[rVV10] GeSe2 (space group R-3m): volume = 23.4 Å³ per atom